crystal  symmetry  system  method  remark  ΔE_sub [eV]
tetragonal Cs1 Na2 Rb1 Se2  P4mm  Pb substituting for Na (Pb_Na), 1-in-8 replacement  DFT-LDA  doubtful: it includes the strain energy of another functional's geometry  2.64
trigonal Pd6 Sb3 Y2  P31m  In substituting for Sb (In_Sb), 1-in-9 replacement  GGA-PBEsol  -  0.54
eta-Fe5Si3  -  Ir substituting for Fe (Ir_Fe) (8-fold site), 1-in-20 replacement  AM05  doubtful: it includes the strain energy of another functional's geometry  0.76
B2 PdAl  Pm-3m  Ti substituting for Al (Ti_Al), 1-in-16 replacement  r²SCAN+D3(BJ)-ATM  doubtful  0.80
RbTe  Pbam  Ca substituting for Rb, 1 in 16  DFT-LDA  doubtful: it includes the strain energy of another functional's geometry  -0.10
rhombohedral Ge1 Si15  R3  Al substituting for Si (Al_Si) (site 5 of 7), 1-in-30 replacement  r²SCAN+SOC  -  0.40
trigonal Al1 Au1 Lu1  P31m  Ga substituting for Al (Ga_Al), 1-in-9 replacement  r2SCAN meta-GGA  -  0.09
Ra2YOsO6  Fm-3m  S substituting for O, 1 in 18  HSE06 hybrid DFT  not the ground state; doubtful: it includes the strain energy of another functional's geometry  3.35
3R delafossite YCuO2  -  Au substituting for Cu (Au_Cu), 1-in-7 replacement  vdW-DF3-opt1  -  0.62
tetragonal Al2 Hf1 Nb2  P4/mbm  Hg substituting for Al (Hg_Al), 1-in-12 replacement  r²SCAN-L  doubtful: it includes the strain energy of another functional's geometry  2.16
trigonal Bi2 In2 Te5  P-3m1  Zn substituting for In (Zn_In), 1-in-8 replacement  rVV10  -  0.04
YCuSe2  P21/c  Hf substituting for Y, 1 in 8  HSE06 hybrid DFT  doubtful: it includes the strain energy of another functional's geometry  3.16